Calculated properties

| Crystal | Symmetry | Method | Net moment [μB per atom] |
|---|---|---|---|
| Sr₃Co₂AmO₈ | P1 | r2SCAN+U | 0.64 |